According to GGA-PBEsol, substitutional Co on Al sites at the Al3Sc(111)/TiN(111) interface (Ti-terminated TiN) (one impurity atom per 0.87 nm², near-coincidence match of 1:4 surface cells, in-plane rotation 0°, misfit accommodated by straining TiN -3.4% and -3.4%) (remark: not checked against measurements; an idealized interface, with no sites tried inside the TiN) has an E_seg at the most stable segregation site, relative to a substitutional site in bulk Al3Sc (negative if bound) of 0.30 eV.

At the r²SCAN level, the Σ5 (310)[001] symmetric tilt CSL boundary in L1₂ Al3Sc with Al substituted by Ag (solute swapped for an Al atom 1.2 Å from the plane of the boundary, one per 1.06 nm² of boundary area) (remark: not checked against measurements) shows an E_seg vs. substitutional solute in bulk Al3Sc (E_seg < 0: segregation favored) of -0.26 eV.

According to RPBE+D4, Ni substituting for Al at the coincidence interface of Al3Sc(111) with two sheets of graphene (solute coverage of one atom per 0.87 nm², surface unit cells matched 3:16, relative rotation 30°, 1.8% and 1.8% strain on graphene) (remark: not checked against measurements; an idealized interface, with no sites tried inside the graphene) has an E_seg at the most stable segregation site, relative to a substitutional site in bulk Al3Sc (negative if bound) of 0.54 eV.